Calculated properties

hafnium zirconate (space group P$\bar{1}$), Pb$_{\mathrm{Zr}}$, chemically ordered alloy by r2SCAN (remark: this charge state isn't settled) → lead Bader net charge at a total defect charge of +2 2.22 e
monoclinic hafnium(IV) oxide (space group P2$_{1}$/c), Pb$_{\mathrm{Hf}}$ by r2SCAN → lead Bader net charge at a total defect charge of 0 2.23 e, lead Bader net charge at a total defect charge of -2 1.43 e